Computed values

compound, symmetry, theory, remark, E_form [eV per atom]
orthorhombic ordered Hf₀.₅Zr₀.₅Ta₃Ge₂, "Amm2, #38", SCAN, doubtful: it includes the strain energy of another functional's geometry, -0.49
VSn, P213, r²SCAN, -, 0.12
tetragonal MgLa₂CoCu, "P4/mmm, #123", mBEEF, -, -0.03
monoclinic VSn₃S₅Se₃, "Cm, #8", SevenNet-0 (machine-learned potential), -, -0.48
InGa6N7, R3, r2SCAN+SOC, doubtful: it includes the strain energy of another functional's geometry, -0.55
PdAuIn2, P-3m1, LAK, -, -0.37
tetragonal BaAuZn₂Ga, "I4mm, #107", MACE-MPA-0 (machine-learned potential), -, -0.42
rhombohedral AuMg₅Ga₄, "R3̄m, #166", PET-MAD-S 1.6 (machine-learned potential), -, -0.15
cubic Ti₃Te, "Pm3̄n, #223", WC, doubtful: it includes the strain energy of another functional's geometry, -0.40
trigonal Pb₂MnZnO₂SeS, "P3m1, #156", r²SCAN, -, -1.11
orthorhombic ordered Hf₀.₅Ti₀.₅WSi₂, "Pmmm, #47", RPA@r2SCAN, -, -0.10
Ba2SrIn2As4, C2/m, PBEsol, -, -0.85
BaEuAg2Cu2Ge4, C222, HSE06, doubtful: it includes the strain energy of another functional's geometry, -0.31
CaAgGa3, I-4m2, PET-MAD-S 1.6 (machine-learned potential), -, -0.42
Ta3Ti3In2, I4mm, r2SCAN+SOC, -, -0.15
ZrMoNi2Si4, P4mm, HSE06, doubtful: it includes the strain energy of another functional's geometry, -0.57
monoclinic ordered BiYTe₁.₅S₁.₅, "Pm, #6", LDA, doubtful: it includes the strain energy of another functional's geometry, -0.99
Sn2Si5, R3m, PBEsol, -, 0.13
C6H3I2NO3, P-1, r²SCAN, doubtful: it includes the strain energy of another functional's geometry, -0.15
rhombohedral Mg₂Ir₃Ga, "R3̄m, #166", PBEsol, -, -0.28
TaSi5Ge6, C222, PBEsol, -, 0.30
rhombohedral In₄BP₅, "R3m, #160", PBEsol, -, 0.01
tetragonal Ni₁₂AlSi₃, "P4/mmm, #123", PBEsol, -, -0.51
rhombohedral CsBiS₂, "R3m, #160", PBEsol, -, -0.81